First-principles data

At the DFT (PBEsol) level, vacancies created by randomly removing Si atoms in ZrSi₂ (Cmcm) (concentration 9% on the silicon sublattice, 5.9 per 100 sites overall) shows a minimum Zr–Zr nearest-neighbor distance of 3.43 Å, a smallest separation between any zirconium atom and its nearest silicon neighbour of 2.64 Å and a minimum Si–Si nearest-neighbor distance of 2.35 Å. At the RPA@PBEsol//r²SCAN+rVV10 level, acetic acid adsorbed on fluorinated monoclinic HfO2(001), with 7.6 bridging F per nm² (coverage 0.95 per nm², intact) (remark: not checked against measurements; one of several forms of this termination; the surface is metastable, as it has a lower form) shows an adsorption energy, defined as E(adsorbate/surface) − E(surface) − E(free adsorbate) of -1.49 eV. According to r2SCAN meta-GGA, an O atom (bonded to 1 Ga and 2 Zn; to 2 Ga and 2 Zn without the defect; 2.00 Å from the defect) at an O vacancy holding one H (charge +1; as H on metal; the missing O was bonded to 1 In, 1 Ga and 2 Zn; nearest metals Ga at 2.0 Å, Zn at 2.2 Å, Zn at 2.4 Å, In at 3.0 Å and Ga at 3.1 Å) in InGaZnO₄ in the amorphous phase (remark: such values missed their lab check; a learned potential made the glass) has a ¹⁷O quadrupolar coupling constant C_Q of 5.24 MHz and a quadrupolar asymmetry of 0.89. At the HSE06 hybrid DFT level, the polar Pca2₁ phase of ZrO₂ with 6.25 cat.% Yb and compensating vacancies on 1.56% of O sites (no applied stress, random alloy modelled by one Zr₃₀Yb₂O₆₃ SQS, single-domain, axis convention: 1 the longest axis, 3 parallel to P on the fluorite-referenced branch) (remark: not checked against measurements) shows a piezoelectric charge constant d33 of -1.3 pm/V, a piezoelectric charge constant d31 of -3.2 pm/V, a piezoelectric charge constant d32 of -2.6 pm/V, a piezoelectric charge constant d15 of -3.4 pm/V, a piezoelectric charge constant d24 of 7.6 pm/V and an effective piezoelectric coefficient d33,f of a clamped film along c of -2.97 pm/V. At the BEEF-vdW on rev-vdW-DF2 geometries level, an ordered monolayer of the silanetriol C8H20O3Si (O-H* + R-Si(OH)3 → O-Si(OH)2R* + H2O, R = octyl) on hydroxylated α-Al2O3(0001), with 15.3 bridging OH per nm² (5.11 molecules per nm², 1 per cell) (remark: not checked against measurements; the silanes aren't cross-linked) shows a grafting energy per molecule from the vapour onto the ungrafted surface (favourable when negative) of 0.02 eV. At the transition-state theory on RPBE with r²SCAN+rVV10's prefactor level, a single Ru adatom at a close-packed step of Mo(110) (remark: the same calculation in r2SCAN+rVV10 missed its lab check on barriers) shows a terrace hopping rate per path at 25 °C of 0.47 s⁻¹, a terrace hopping rate per path at 100 °C of 160 s⁻¹, a terrace hopping rate per path at 250 °C of 130000 s⁻¹ and a terrace hopping rate per path at 400 °C of 5.1e+06 s⁻¹. At the r²SCAN+rVV10 level, tetragonal ZrO₂:Si (P42/nmc, Si at 6.25% of cations) (-1% biaxial strain relative to the polar phase's (001) plane, lowest-energy orientation for this phase, one Zr₃₀Si₂O₆₄ SQS cell) (remark: not checked against measurements; the tetragonal cell is distorted, and is tetragonal only on average) shows a one third of the trace of the optical dielectric tensor of 4.95. At the ωB97M-V//ωB97X-D3(BJ) level, the gas-phase dissociation SiCl2(NHMe2)⁺ → SiCl2 + HNMe2⁺ (remark: not checked against measurements) shows a reaction energy for dissociation at 0 K of 1.79 eV. According to ωB97X-D3(BJ), gaseous ZnEt(OMe) (name: ethyl(methoxo)zinc) has an E_ZPE of 2.894 eV. At the transition-state theory on r²SCAN+rVV10 level, the reaction Hf(NMe2)4 → C8H23HfN4* + H* (by C-H scission; Hf(NMe2)4 = tetrakis(dimethylamido)hafnium) at a full inhibitor layer of butanal (bound by butanal → C4H7O* + H*; 3.8 per nm²), less one molecule per cell, on clean (001) surface of C54-type TiSi₂ (at a gas pressure of 10 Pa, in a 1.57 nm² simulation cell) (remark: not checked against measurements; the inhibitors move aside, over an unknown barrier; the slab has a lower form; with estimated vibrations) shows an Arrhenius activation energy at 250 °C, relative to the adsorbed state of 1.34 eV, a log10 of the forward prefactor in s⁻¹ at 250 °C, with the adsorbed state as the initial state of 8.1, a log10 of the rate constant from the adsorbed state in s⁻¹ at 250 °C of -4.8 and a log10 of the probability of reaction per gas-surface collision at 250 °C of -14.1. According to PBEsol + Boltzmann transport with a constant relaxation time, ScCu₄In (F4̄3m) (cell and coordinates from the r²SCAN meta-GGA) (remark: the same calculation in r2SCAN missed its lab check on Hall coefficients for a constant mean free path; the mean Hall coefficient's sign depends on the scattering that is assumed) has an ordinary low-field Hall coefficient R_H at 295 K (negative for electrons) of -120 ×10⁻¹⁰ m³/C. At the ωB97M-V/C-PCM//B3LYP-D4 with no outer waters level, the formation of [TiO(C₂H₆O₇P₂)(H₂O)₃] from [Ti(OH)₄(H₂O)₂] and C₂H₈O₇P₂ in aqueous solution with release of 2 H₂O (ligand, in any protonation state: 1-hydroxyethane-1,1-diphosphonate) (remark: not checked against measurements, and ωB97M-V/SMD's mean absolute error on binding constants is 8.1 log units) shows a decadic logarithm of K_eq at 25 °C of 16.0. At the r²SCAN+rVV10 level, a surface Ir atom (bonded to 9 Ir, and to Cl of the adsorbate; 1.2 Å below the adsorbate-free surface's top heavy atom; one of 2 alike) beside intact adsorbed MoO2Cl2 on Ir(111) with one fcc-bound O atom per four top-layer Ir atoms (2×2 periodicity) (coverage = 0.98/nm2) (remark: a bond of the surface opens) shows a smallest bond length d(Ir–Ir) of 2.68 Å, a max. Ir-Ir bond distance of 2.76 Å and a distance from surface Ir to the bonded Cl atom of the adsorbate of 2.41 Å. At the rev-vdW-DF2 level, CH₃N(C)CH₂CN(CH₂)CH₃(a) → CH₃N(C)CH₂CN(CH)CH₃(a) + H(a) on the Ni(111) facet (remark: this method missed its lab check) shows an E_TS − E_IS, with the adsorbed reactant as initial state of 0.56 eV. At the harmonic transition-state theory on optB88-vdW//rev-vdW-DF2 level, the reaction AlCl2F* → AlClF* + Cl* on Al/Ir-terminated IrAl(110) (remark: the same calculation in rev-vdW-DF2 missed its lab check on barriers) shows a base-10 logarithm of the forward reaction rate constant in s⁻¹ at 200 °C of 8.6, a base-10 logarithm of the forward reaction rate constant in s⁻¹ at 300 °C of 9.3, a base-10 logarithm of the forward reaction rate constant in s⁻¹ at 400 °C of 9.8, a log10 of the reverse rate constant in s⁻¹ at 300 °C, per site at unit coverages of 9.4 and a log10 of the reactive sticking coefficient at 300 °C of 0.0. At the r2SCAN meta-GGA level, an N vacancy near the interface of Si3N4 on the polar faces of Al0.25Ga0.75N (1.8 Å into the amorphous Si3N4 from interface 2, the N face, (000-1), of Al0.25Ga0.75N against Si3N4, at a site bonded to 3 Si) (remark: one site in one model; the glass itself may hold the carrier; the same calculation in HSE06 missed its lab check) shows a thermodynamic charge-state transition energy (+1/-1) from the valence band top of Al₀.₂₅Ga₀.₇₅N of 1.98 eV. According to r2SCAN meta-GGA, W (Im3̄m) (pure shear stress on the (123) plane in the [111̄] direction) has an E_strain at shear strain γ = 21% of 286.4 meV/atom, an E_strain at shear strain γ = 22.5% of 318.8 meV/atom, an E_strain at shear strain γ = 24.5% of 359.8 meV/atom and an E_strain at shear strain γ = 28% of 425.8 meV/atom. According to r2SCAN meta-GGA, polar orthorhombic (Pca21) ZrO2 with Al on 6.25% of the cation sites and compensating vacancies on 1.56% of the O sites ((001) film at +1% biaxial strain, one quasi-random Zr30Al2O63 cell, single domain, axis 1 the long one and 3 along the polarization as counted from fluorite) (remark: not checked against measurements; the polar phase is strongly distorted) has an elastic stiffness coefficient c11 (Voigt notation) of 251 GPa, an elastic stiffness coefficient c22 (Voigt notation) of 364 GPa, an elastic stiffness coefficient c33 (Voigt notation) of 373 GPa, an elastic stiffness coefficient c23 (Voigt notation) of 125 GPa, an elastic stiffness coefficient c13 (Voigt notation) of 81 GPa and an elastic stiffness coefficient c12 (Voigt notation) of 90 GPa. According to ωB97M-V//r²SCAN+rVV10, MeNH2 adsorbed on hydroxylated anatase TiO2(001), with 4.7 terminal OH per nm² (molecularly adsorbed at 0.78 per nm²) (remark: not checked against measurements; the real surface's reconstruction is left out; at best metastable, as a reacted form is lower in r2SCAN+rVV10) has an adsorption energy, defined as E(adsorbate/surface) − E(surface) − E(free adsorbate) of -1.06 eV. At the optB88-vdW on rev-vdW-DF2 geometries level, an ordered monolayer of the thiol C12H10S (R-SH → RS* + ½ H2, R = biphenyl-4-yl) on pristine TiN(100) (molecules packed at 3.2 per nm², 2 to a cell) (remark: not checked against measurements) shows a grafting energy per molecule from the vapour onto the ungrafted surface (favourable when negative) of -2.38 eV. According to r²SCAN+rVV10, wurtzite AlN co-doped with Zn (8.33% of cation sites) and Ta (4.17% of cation sites) (zero pressure, one Al₄₂Zn₄Ta₂N₄₈ SQS) has a mean Z* of N normal to the c axis of -2.56 e and an average Born effective charge of N along the c axis of -2.72 e. At the PBE0-D3(BJ)//ωB97X-D3(BJ) level, gaseous Nb(NtBu)(NEt2)2 (name: (tert-butylimido)bis(diethylamido)niobium) (remark: not checked against measurements) shows a vertical ionization potential of 5.91 eV, an adiabatic IE with rearrangement upon ionization of 5.44 eV, a vertical EA of 0.18 eV, an AEA of 0.33 eV and an anion vertical detachment energy of 0.32 eV. At the G₀W₀@r²SCAN + r²SCAN relaxation energies level, a Ti atom occupying a Cu lattice site (TiCu) in Cu₂O (Pn3̄m) (remark: spin-orbit coupling matters here, and is left out; less sure for a partly filled d or f shell; a doubtful quasiparticle; not converged with the cell's size; not checked against measurements) shows a charge-state transition level (+2/+1) referenced to the VBM of 0.53 eV. According to r2SCAN meta-GGA, a stack of amorphous HfO2 between TiN(111) electrodes with 5.2 more O per nm² (interface 2) (remark: one small model of the interface; the same calculation in HSE06 failed its lab check) has a metal–dielectric conduction band offset (CBO) relative to E_F of 0.65 eV.